Task: estimate the HSEsol result for Pb26CrSe27 (I4/mmm).
Answer: formation energy per atom -0.60 eV atom⁻¹